Calculated properties

At the r²SCAN level, V4Rh2Pt3 [C2/m] shows a 3d orbital population per V atom (occupied states) of 3.8, a mean energy of the filled vanadium 3d states measured from the Fermi level of -2.03 eV, a 4d orbital population per Rh atom (occupied states) of 8.3, a mean energy of the filled rhodium 4d states measured from the Fermi level of -3.15 eV, a 5d orbital population per Pt atom (occupied states) of 8.9 and a mean energy of the filled platinum 5d states measured from the Fermi level of -4.24 eV.